Calculated properties

Formula, System, Functional, Remark, Result
"hydroxylated rutile SnO2(110), with 4.7 terminal OH and 4.7 bridging OH per nm²", "reaction O-H* + Ru(EtCp)2 → O-Ru(EtCp)* + EtCpH (Ru(EtCp)2 = bis(ethylcyclopentadienyl)ruthenium), 1.29 nm² cell, gas at 10 Pa", transition-state theory on r²SCAN+rVV10, this method missed its lab check on sticking probabilities; an electron probably moves on adsorption; sensitive to the slab's thickness, "Arrhenius activation energy at 250 °C, relative to the adsorbed state 2.08 eV; log10(ν / s⁻¹) of the reaction out of the adsorbed state at 250 °C 13.5; base-10 logarithm of the unimolecular rate constant from the adsorbed state in s⁻¹ at 250 °C -6.6"
"TiN (100), bare", "reaction CH3O3S* + H2 → MeSO3H + H* at a full inhibitor layer of methanesulfonic acid (bound by MeSO3H → CH3SO3* + ½ H2; 5.6 per nm²), 1.78 nm² cell, gas at 10 Pa", transition-state theory on r²SCAN+rVV10, this method missed its lab check on layers' densities and losses, "Arrhenius activation energy at 250 °C, relative to the adsorbed state 2.63 eV; log10(ν / s⁻¹) of the reaction out of the adsorbed state at 250 °C 10.3; base-10 logarithm of the unimolecular rate constant from the adsorbed state in s⁻¹ at 250 °C -15.0; log kb (base 10, backward reaction, s⁻¹) at 250 °C 9.3; −kB d ln k_des/d(1/T) of the gaseous product at 250 °C 1.19 eV; lg(A/s⁻¹), desorption of the gaseous product, T = 250 °C 19.9"
"amorphous WO3 with 4.1 OH per nm² (a model of tungsten's native oxide), carrying the product of O-H* + Mo(NMe2)4 → O-Mo(NMe2)3* + HNMe2", "reaction Mo(NMe2)3* + H2 → MoH(NMe2)2* + HNMe2, 1.46 nm² cell, gas at 10 Pa", transition-state theory on HSE06-D3(BJ)//r²SCAN+rVV10, not checked against measurements; one patch of a glass that a learned potential made; the precursor's own reaction is doubtful, "Arrhenius activation energy at 250 °C, relative to the adsorbed state 1.01 eV; base-10 logarithm of the unimolecular rate constant from the adsorbed state in s⁻¹ at 250 °C 0.2; log kb (base 10, backward reaction, s⁻¹) at 250 °C 3.3; −kB d ln k_des/d(1/T) of the gaseous product at 250 °C 0.88 eV; 250 °C desorption rate constant of the gaseous product, as log10(k/s⁻¹) 8.9; base-10 logarithm of the reactive sticking coefficient, 250 °C -12.3"
bare Ru(0001) slab, "reaction Ru(tmm)(CO)3 → Ru(tmm)(CO)2* + CO* (Ru(tmm)(CO)3 = tricarbonyl(trimethylenemethane)ruthenium) at a full inhibitor layer of butylsilane (bound by SiH3(nBu) → SiC4H10* + H2; 6.3 per nm²), 1.57 nm² cell, gas at 10 Pa", transition-state theory on rev-vdW-DF2//r²SCAN+rVV10, "not checked against measurements; from a constrained structure, not a true saddle; other bonds change too; the inhibitors move aside, over an unknown barrier; the reference layer relaxed to a lower form; with estimated vibrations", "Arrhenius activation energy at 250 °C, relative to the adsorbed state 7.01 eV; base-10 logarithm of the unimolecular rate constant from the adsorbed state in s⁻¹ at 250 °C -55.1; base-10 logarithm of the reactive sticking coefficient, 250 °C -70.8"
amorphous SiO2 with 4.1 OH/nm², "reaction O-H* + MoCl5 → O-MoCl4* + HCl at a full inhibitor layer of benzoic acid (bound by PhCOOH + OH* → C7H5O2* + H2O; 3.4 per nm²), less one molecule per cell,, 1.45 nm² cell, gas at 10 Pa", transition-state theory on HSE06-D3(BJ)//r²SCAN+rVV10, not checked against measurements; one patch of a glass that a learned potential made; the slab has a lower form; with estimated vibrations, "Arrhenius activation energy at 400 °C, relative to the adsorbed state 1.79 eV; base-10 logarithm of the unimolecular rate constant from the adsorbed state in s⁻¹ at 400 °C -0.2; log kb (base 10, backward reaction, s⁻¹) at 400 °C 7.6; base-10 logarithm of the reactive sticking coefficient, 400 °C -8.2"
non-crystalline HfO2 with an areal fluorine density of 6.7 atoms nm⁻², "reaction F* + HfCp(NMe2)3 → NMe2* + Hf(C5H5)F(NMe2)2 (HfCp(NMe2)3 = (cyclopentadienyl)tris(dimethylamido)hafnium), 1.19 nm² cell, gas at 10 Pa", transition-state theory on HSE06-D3(BJ)//r²SCAN+rVV10, r2SCAN+rVV10 missed its lab check on sticking probabilities; one patch of a glass that a learned potential made; the saddle may be that of another motion; the slab has a lower form, "Arrhenius activation energy at 250 °C, relative to the adsorbed state 1.05 eV; base-10 logarithm of the unimolecular rate constant from the adsorbed state in s⁻¹ at 250 °C 4.9; log kb (base 10, backward reaction, s⁻¹) at 250 °C 7.6; base-10 logarithm of the reactive sticking coefficient, 250 °C 0.0"
amorphous Al2O3 with 7.2 OH/nm², "reaction [C6H5N]H* + MoO2(acac)2 → [C6H5N]MoO2(acac)* + Hacac (MoO2(acac)2 = bis(acetylacetonato)dioxomolybdenum) at a full inhibitor layer of aniline (bound by aniline + OH* → C6H6N* + H2O; 4.5 per nm²), less one molecule per cell,, 1.11 nm² cell, gas at 10 Pa", transition-state theory on optB88-vdW//r²SCAN+rVV10, not checked against measurements; crowded by its periodic images; one patch of a glass that a learned potential made; the slab has a lower form; with estimated vibrations, "Arrhenius activation energy at 250 °C, relative to the adsorbed state 1.48 eV; base-10 logarithm of the unimolecular rate constant from the adsorbed state in s⁻¹ at 250 °C -3.9"
amorphous Si3N4 with surface densities of 4.3 NH2 and 4.3 NH per nm², "reaction C4H7O2* + H2O → nPrCOOH + OH* at a full inhibitor layer of butanoic acid (bound by nPrCOOH + NH2* → C4H7O2* + NH3; 4.3 per nm²), 1.16 nm² cell, gas at 10 Pa", transition-state theory on HSE06-D3(BJ)//r²SCAN+rVV10, r2SCAN+rVV10 missed its lab check on layers' densities and losses; a higher saddle may lie on the way; a lower path may exist; an unconfirmed saddle; its edge-sharing tetrahedra may be unusually reactive; one patch of a glass that a learned potential made; the slab has a lower form; with estimated vibrations, "Arrhenius activation energy at 250 °C, relative to the adsorbed state 1.00 eV; base-10 logarithm of the unimolecular rate constant from the adsorbed state in s⁻¹ at 250 °C 5.0; log kb (base 10, backward reaction, s⁻¹) at 250 °C 6.5; base-10 logarithm of the reactive sticking coefficient, 250 °C -5.7"
uncovered cubic TaN(100) in a distorted form, "reaction MoO2Cl2 → MoO2Cl* + Cl* at a full inhibitor layer of bis(dimethylamino)dimethylsilane (bound by SiMe2(NMe2)2 → SiC4H12N* + C2H6N*; 1.3 per nm²), less one molecule per cell,, 1.54 nm² cell, gas at 10 Pa", transition-state theory on optB88-vdW//r²SCAN+rVV10, not checked against measurements; its electronic state is in doubt; the ideal slab's distortion is peculiar to this cell; with estimated vibrations, "Arrhenius activation energy at 400 °C, relative to the adsorbed state 0.72 eV; base-10 logarithm of the unimolecular rate constant from the adsorbed state in s⁻¹ at 400 °C 7.8; base-10 logarithm of the reactive sticking coefficient, 400 °C 0.0"
bare Cu(111) slab, "reaction C2F3O2* + H2 → CF3COOH + H* at a full inhibitor layer of CF3COOH (bound by CF3COOH → C2O2F3* + ½ H2; 6.1 per nm²), 1.48 nm² cell, gas at 10 Pa", transition-state theory on optB88-vdW//r²SCAN+rVV10, r2SCAN+rVV10 missed its lab check on layers' densities and losses, "Arrhenius activation energy at 250 °C, relative to the adsorbed state 0.56 eV; base-10 logarithm of the unimolecular rate constant from the adsorbed state in s⁻¹ at 250 °C 7.5; log kb (base 10, backward reaction, s⁻¹) at 250 °C 6.9; −kB d ln k_des/d(1/T) of the gaseous product at 250 °C 0.61 eV; 250 °C desorption rate constant of the gaseous product, as log10(k/s⁻¹) 12.9; base-10 logarithm of the reactive sticking coefficient, 250 °C -10.1"
bare Co(0001) slab, "reaction Mo(NtBu)2(NMe2)2 → Mo(NtBu)(NMe2)2* + NtBu* (Mo(NtBu)2(NMe2)2 = bis(tert-butylimido)bis(dimethylamido)molybdenum), 1.47 nm² cell, gas at 10 Pa", transition-state theory on optB88-vdW//r²SCAN+rVV10, r2SCAN+rVV10 missed its lab check on sticking probabilities; a higher saddle may lie on the way, "Arrhenius activation energy at 250 °C, relative to the adsorbed state 0.09 eV; base-10 logarithm of the unimolecular rate constant from the adsorbed state in s⁻¹ at 250 °C 11.2; log kb (base 10, backward reaction, s⁻¹) at 250 °C -0.7; base-10 logarithm of the reactive sticking coefficient, 250 °C 0.0"
Cu2O(100) with 5.6 bridging OH per nm² (a model of copper's native oxide), "reaction Ru(EtCp)2 → C14H17Ru* + H* (by C-H scission, and then H2O leaves to the gas; Ru(EtCp)2 = bis(ethylcyclopentadienyl)ruthenium) at a full inhibitor layer of 3-hexyne (bound by hexyne + H* → C6H11*; 2.8 per nm²), less one molecule per cell,, 1.43 nm² cell, gas at 10 Pa", transition-state theory on rev-vdW-DF2//r²SCAN+rVV10, not checked against measurements; with estimated vibrations, "Arrhenius activation energy at 250 °C, relative to the adsorbed state 1.41 eV; base-10 logarithm of the unimolecular rate constant from the adsorbed state in s⁻¹ at 250 °C -0.2; log kb (base 10, backward reaction, s⁻¹) at 250 °C 12.5; base-10 logarithm of the reactive sticking coefficient, 250 °C -10.5"
"W(110), with half a layer of O in threefold hollows (2×1)", "reaction Hf(NMe2)4 → C8H23HfN4* + H* (by C-H scission, on the surface's metal atoms; Hf(NMe2)4 = tetrakis(dimethylamido)hafnium) at a full inhibitor layer of butanethiol (bound by BuSH → C4H9S* + ½ H2; 5.3 per nm²), less one molecule per cell,, 1.70 nm² cell, gas at 10 Pa", transition-state theory on optB88-vdW//r²SCAN+rVV10, not checked against measurements; the reference layer relaxed to a lower form; with estimated vibrations, "Arrhenius activation energy at 250 °C, relative to the adsorbed state 2.00 eV; base-10 logarithm of the unimolecular rate constant from the adsorbed state in s⁻¹ at 250 °C -11.1; base-10 logarithm of the reactive sticking coefficient, 250 °C -23.2"
bare NiAl(110), "reaction [C4H9S]* + MoCl5 → Cl* + [C4H9S]MoCl4 at a full inhibitor layer of butanethiol (bound by BuSH → C4H9S* + ½ H2; 6.5 per nm²), 0.92 nm² cell, gas at 10 Pa", transition-state theory on r²SCAN+rVV10, "not checked against measurements; an inhibitor lifts off the surface, over an unknown barrier; from a constrained structure, not a true saddle; includes a rearrangement of the surface; the adsorbed precursor is ionized, so this holds only at about one per cell; the top is only an upper limit; the top may be a constrained point on the way into the layer; with estimated vibrations", "Arrhenius activation energy at 400 °C, relative to the adsorbed state 2.41 eV; log10(ν / s⁻¹) of the reaction out of the adsorbed state at 400 °C 12.6; base-10 logarithm of the unimolecular rate constant from the adsorbed state in s⁻¹ at 400 °C -5.4"
a-Ta2O5 (4.7 OH/nm²) bearing O-MoOCl3* from O-H* + MoOCl4 → O-MoOCl3* + HCl, "reaction MoOCl3* + H2 → MoHOCl2* + HCl, 1.27 nm² cell, gas at 10 Pa", transition-state theory on ωB97M-V//r²SCAN+rVV10, not checked against measurements; a lower path may exist; one patch of a glass that a learned potential made; the precursor's own reaction is doubtful; the slab has a lower form, "Arrhenius activation energy at 250 °C, relative to the adsorbed state 1.11 eV; base-10 logarithm of the unimolecular rate constant from the adsorbed state in s⁻¹ at 250 °C -0.3; log kb (base 10, backward reaction, s⁻¹) at 250 °C 6.2; base-10 logarithm of the reactive sticking coefficient, 250 °C -13.2"
wurtzite-type CoO(0001) surface with a bridging OH coverage of 5.7 nm⁻² (model of the native oxide of Co), "reaction MoCl5 → MoCl4* + Cl* at a full inhibitor layer of 3-hexyne (bound by hexyne + H* → C6H11*; 2.8 per nm²), less one molecule per cell,, 1.40 nm² cell, gas at 10 Pa", transition-state theory on rev-vdW-DF2//r²SCAN+rVV10, not checked against measurements; this method nearly closes the oxide's gap; with estimated vibrations, "Arrhenius activation energy at 400 °C, relative to the adsorbed state 0.09 eV; base-10 logarithm of the unimolecular rate constant from the adsorbed state in s⁻¹ at 400 °C 12.5; log10 of the site-normalised forward rate (s⁻¹) at 400 °C, reverse step neglected 4.1"